Computed values

## amorphous phase of In-Ga-Zn-O with 2:3:1 cation stoichiometry, Ga atom (bonded to 4 O; 3.69 Å from the defect) at an O vacancy holding one H (charge +1; as H on metal; the missing O was bonded to 2 Ga and 1 Zn; nearest metals Ga at 1.7 Å, Ga at 1.7 Å, Zn at 2.6 Å, Ga at 3.5 Å and Zn at 3.5 Å)
DFT-r2SCAN results
remark: not checked against measurements; a learned potential made the glass; includes a lasting rearrangement of the glass; without the cell's charged background, about 0.2 eV higher per unit of positive charge; with the core hole its sign may differ
initial-state Ga 1s core-level binding energy shift relative to the Ga average in the defect-free film: 0.15 eV
change in the atom's initial-state Ga 1s binding energy on introducing the defect: 0.05 eV

## amorphous In-Ga oxide (In:Ga = 1:5), Ga atom (bonded to 5 O; 3.76 Å from the defect) at an O vacancy (charge +2; the missing O was bonded to 3 Ga; nearest metals Ga at 2.2 Å, Ga at 2.3 Å, Ga at 2.3 Å, Ga at 3.4 Å and In at 3.4 Å)
DFT-r2SCAN results
remark: not checked against measurements; a learned potential made the glass; without the cell's charged background, about 0.2 eV higher per unit of positive charge; with the core hole its sign may differ
initial-state Ga 1s core-level binding energy shift relative to the Ga average in the defect-free film: 0.30 eV
change in the atom's initial-state Ga 1s binding energy on introducing the defect: 0.16 eV

## amorphous phase of In-Ga-Zn-O with 1:4:1 cation stoichiometry, Ga atom (neighbours O at 1.82, 1.87 and 1.94 Å; H at 1.57 Å; nearest metal Ga at 3.14 Å; 1.57 Å from the defect) at an O vacancy holding two H (charge +2; as one H on metal and a hydroxyl; the missing O was bonded to 2 Ga and 1 Zn; nearest metals Ga at 1.9 Å, Ga at 2.2 Å, Zn at 2.6 Å, Ga at 3.0 Å and Ga at 3.6 Å)
DFT-r2SCAN results
remark: not checked against measurements; a learned potential made the glass; without the cell's charged background, about 0.2 eV higher per unit of positive charge; with the core hole its sign may differ
initial-state Ga 1s core-level binding energy shift relative to the Ga average in the defect-free film: 0.56 eV
change in the atom's initial-state Ga 1s binding energy on introducing the defect: 0.54 eV

## amorphous phase of In-Ga-Zn-O with 1:3:6 cation stoichiometry, Ga atom (bonded to 4 O; 3.61 Å from the defect) at interstitial H (charge +1; as a hydroxyl; nearest metals Ga at 2.5 Å, Zn at 2.6 Å, In at 3.0 Å, Zn at 3.0 Å and Zn at 3.1 Å)
DFT-r2SCAN results
remark: not checked against measurements; a learned potential made the glass; without the cell's charged background, about 0.2 eV higher per unit of positive charge; with the core hole its sign may differ
initial-state Ga 1s core-level binding energy shift relative to the Ga average in the defect-free film: 0.34 eV
change in the atom's initial-state Ga 1s binding energy on introducing the defect: 0.10 eV

## amorphous Ga₂O₃, Ga atom (bonded to 5 O; 3.23 Å from the defect) at an O vacancy with one H 3.0 Å away (charge -1; as H on metal; the missing O was bonded to 3 Ga; the metals nearest to the vacant site are Ga at 1.0 Å, Ga at 1.8 Å, Ga at 2.5 Å, Ga at 3.0 Å and Ga at 3.2 Å)
DFT-r2SCAN results
remark: not checked against measurements; a learned potential made the glass; metals trap two of the electrons; includes a lasting rearrangement of the glass; without the cell's charged background, about 0.2 eV higher per unit of positive charge; with the core hole its sign may differ
initial-state Ga 1s core-level binding energy shift relative to the Ga average in the defect-free film: -0.65 eV
change in the atom's initial-state Ga 1s binding energy on introducing the defect: -0.07 eV

## amorphous In-Ga-O with In:Ga = 1:2, Ga atom (bonded to 5 O; 3.89 Å from the defect) at interstitial H (charge -1; as H on metal; nearest metals Ga at 1.5 Å, In at 2.7 Å, Ga at 2.8 Å, Ga at 3.5 Å and Ga at 3.6 Å)
DFT-r2SCAN results
remark: not checked against measurements; a learned potential made the glass; usually not the lowest form at this charge; includes a lasting rearrangement of the glass; without the cell's charged background, about 0.2 eV higher per unit of positive charge; with the core hole its sign may differ
initial-state Ga 1s core-level binding energy shift relative to the Ga average in the defect-free film: 0.01 eV
change in the atom's initial-state Ga 1s binding energy on introducing the defect: -0.02 eV

## amorphous Ga-Zn-O with Ga:Zn = 2:1, Ga atom (bonded to 4 O; 2.55 Å from the defect) at interstitial H (charge +1; as a hydroxyl; nearest metals Ga at 2.3 Å, Zn at 2.4 Å, Ga at 2.5 Å, Ga at 2.5 Å and Zn at 2.6 Å)
DFT-r2SCAN results
remark: not checked against measurements; a learned potential made the glass; without the cell's charged background, about 0.2 eV higher per unit of positive charge; with the core hole its sign may differ
initial-state Ga 1s core-level binding energy shift relative to the Ga average in the defect-free film: 0.11 eV
change in the atom's initial-state Ga 1s binding energy on introducing the defect: 0.22 eV

## amorphous Ga-Zn-O with Ga:Zn = 5:1, Ga atom (bonded to 4 O; to 5 O without the defect; 3.85 Å from the defect) at an O vacancy holding two H (charge 0; as two H on metals; the missing O was bonded to 3 Ga; nearest metals Ga at 1.9 Å, Ga at 2.1 Å, Ga at 2.6 Å, Ga at 3.0 Å and Ga at 3.4 Å)
DFT-r2SCAN results
remark: not checked against measurements; a learned potential made the glass; with the core hole its sign may differ
initial-state Ga 1s core-level binding energy shift relative to the Ga average in the defect-free film: 0.38 eV
change in the atom's initial-state Ga 1s binding energy on introducing the defect: -0.12 eV

## amorphous phase of In-Ga-Zn-O with 1:3:2 cation stoichiometry, Ga atom (bonded to 4 O; 3.29 Å from the defect) at interstitial H (charge -1; as H on metal; nearest metals Ga at 1.6 Å, Zn at 1.8 Å, Ga at 3.1 Å, In at 3.2 Å and Ga at 3.3 Å)
DFT-r2SCAN results
remark: not checked against measurements; a learned potential made the glass; usually not the lowest form at this charge; without the cell's charged background, about 0.2 eV higher per unit of positive charge; with the core hole its sign may differ
initial-state Ga 1s core-level binding energy shift relative to the Ga average in the defect-free film: -0.25 eV
change in the atom's initial-state Ga 1s binding energy on introducing the defect: -0.09 eV

## amorphous In-Ga-Zn oxide (In:Ga:Zn = 3:2:1), Ga atom (bonded to 5 O; 3.46 Å from the defect) at interstitial H (charge +1; as a hydroxyl; nearest metals In at 2.6 Å, In at 2.7 Å, In at 2.7 Å, Ga at 2.8 Å and In at 3.0 Å)
DFT-r2SCAN results
remark: not checked against measurements; a learned potential made the glass; without the cell's charged background, about 0.2 eV higher per unit of positive charge; with the core hole its sign may differ
initial-state Ga 1s core-level binding energy shift relative to the Ga average in the defect-free film: -0.01 eV
change in the atom's initial-state Ga 1s binding energy on introducing the defect: 0.07 eV

## amorphous In-Ga-O with In:Ga = 2:1, Ga atom (bonded to 4 O; to 5 O without the defect; 2.11 Å from the defect) at an O vacancy holding two H (charge +2; as one H on metal and a hydroxyl; the missing O was bonded to 1 In and 2 Ga; nearest metals Ga at 2.0 Å, Ga at 2.1 Å, In at 2.4 Å, In at 3.0 Å and Ga at 3.7 Å)
DFT-r2SCAN results
remark: not checked against measurements; a learned potential made the glass; without the cell's charged background, about 0.2 eV higher per unit of positive charge; with the core hole its sign may differ
initial-state Ga 1s core-level binding energy shift relative to the Ga average in the defect-free film: 0.50 eV
change in the atom's initial-state Ga 1s binding energy on introducing the defect: 0.51 eV

## amorphous phase of In-Ga-Zn-O with 1:2:1 cation stoichiometry, Ga atom (bonded to 5 O; to 4 O without the defect; 2.64 Å from the defect) at interstitial H (charge -1; as a hydroxyl; nearest metals Zn at 2.5 Å, Ga at 2.5 Å, Ga at 2.6 Å, Zn at 2.9 Å and Ga at 3.1 Å)
DFT-r2SCAN results
remark: not checked against measurements; a learned potential made the glass; it may ionize in a larger cell; metals trap two of the electrons, and in HSE06 such forms are almost never as stable as charge +1; includes a lasting rearrangement of the glass; without the cell's charged background, about 0.2 eV higher per unit of positive charge; with the core hole its sign may differ
initial-state Ga 1s core-level binding energy shift relative to the Ga average in the defect-free film: -0.28 eV
change in the atom's initial-state Ga 1s binding energy on introducing the defect: -0.38 eV